Calculated properties

- V_O near the interfaces of a ZrO₂/SiO₂ bilayer on Si(001), 2.3 Å into amorphous SiO₂ from interface 3 (second SiO₂/ZrO₂ interface), site bonded to 2 Si: HSE06 (remark: one site in one model; a metastable level; includes a wider rearrangement of the stack; not converged with the cell's size; this method missed its lab check) transition level above valence band of Si (+2/+1) 1.00 eV, transition level below conduction band of Si (+2/+1) 0.12 eV, transition level above valence band of amorphous ZrO2 (+2/+1) 4.30 eV, transition level below conduction band of amorphous ZrO2 (+2/+1) 0.76 eV, transition level above valence band of amorphous SiO2 (+2/+1) 4.82 eV, transition level below conduction band of amorphous SiO2 (+2/+1) 2.65 eV
- interstitial H near the interface of nitrided SiO2 on Si(110), 9.4 Å into the Si from interface 1, bonded to 2 Si at charge +1, bonded to 1 Si at charge -1: r2SCAN (remark: one site in one model; its depth differs with its charge; the same calculation in HSE06 missed its lab check) transition level above valence band of Si (+1/-1) 0.58 eV
- interstitial H in the Al₂O₃/Si(001) interface region, 0.2 Å into the amorphous Al2O3 from interface 1, the upper (001) face of Si against Al2O3, bonded to 1 O at charge +1, bonded to 1 Si at charge -1: HSE06 (remark: one site in one model; a metastable level; includes a wider rearrangement of the stack; its rebonding leaves an atom further out short of a bond; not converged with the cell's size; its depth differs with its charge; this method missed its lab check) transition level above valence band of Si (+1/0) 1.04 eV, transition level below conduction band of Si (+1/0) 0.08 eV, transition level above valence band of amorphous Al2O3 (+1/0) 3.25 eV, transition level below conduction band of amorphous Al2O3 (+1/0) 2.19 eV
- V_O–2H complex near the Si₄O₅N₂/Si(001) interface, distance from interface 1 into the amorphous Si₄O₅N₂: 4.7 Å: HISS (remark: one site in one model; one charge is only metastable; the passivant doesn't stay bonded at the defect; its depth differs with its charge; the same calculation in HSE06 missed its lab check) transition level above valence band of Si (+1/0) -3.93 eV
- P on Si's site with added H near the interface of HfO2/SiO2 on Si(001), 3.1 Å beneath the top (001) surface of Si in contact with SiO₂, interface 1: r2SCAN (remark: one site in one model; one charge is only metastable; the passivant doesn't stay bonded at the defect; the same calculation in HSE06 missed its lab check) transition level above valence band of Si (+2/+1) -0.03 eV, transition level above valence band of Si (+2/0) -0.06 eV, transition level above valence band of Si (+1/0) -0.09 eV
- an N vacancy with added H near the interface of Si3N4 on Si(001), 0.3 Å into the amorphous Si3N4 from interface 1: TASK (remark: one site in one model; the passivant doesn't stay bonded at the defect; the defect moves or rebonds away from this site; includes a wider rearrangement of the stack; its depth differs with its charge; the same calculation in HSE06 missed its lab check) transition level above valence band of Si (+2/0) 0.48 eV
- interstitial O in the HfO₂/Si(001) interface region, 0.9 Å into the amorphous HfO2 from interface 2, the lower (001) face of Si against HfO2, bonded to 1 Hf + 1 Si at charge 0, bonded to 1 Hf + 1 Si at charge -2: HSE06 (remark: one site in one model; one charge is only metastable; its rebonding leaves an atom further out short of a bond; the defect moves or rebonds away from this site; this method missed its lab check) transition level above valence band of Si (0/-1) 3.29 eV, transition level below conduction band of Si (0/-1) -2.16 eV, transition level above valence band of amorphous HfO2 (0/-1) 6.13 eV, transition level below conduction band of amorphous HfO2 (0/-1) -0.57 eV
- O interstitial near the interfaces of a Hf₀.₅Zr₀.₅O₂/SiO₂/Si(001) gate stack, 1.9 Å into the amorphous Hf0.5Zr0.5O2 from interface 2, the first interface of SiO2 with Hf0.5Zr0.5O2, bonded to 2 Hf + 1 O at charge 0, bonded to 2 Hf + 1 Zr at charge -2: HISS (remark: one site in one model; one charge is only metastable; the same calculation in HSE06 missed its lab check) transition level above valence band of Si (0/-2) -1.19 eV
- Si vacancy near the Si₂N₂O/Si(001) interface, 3.5 Å into the Si from interface 1, at a site bonded to 4 Si: HSE06 (remark: one site in one model; a broken-symmetry spin state; this method missed its lab check) transition level above valence band of Si (+1/0) 0.07 eV, transition level below conduction band of Si (+1/0) 1.06 eV, transition level above valence band of amorphous Si2N2O (+1/0) 1.56 eV, transition level below conduction band of amorphous Si2N2O (+1/0) 3.45 eV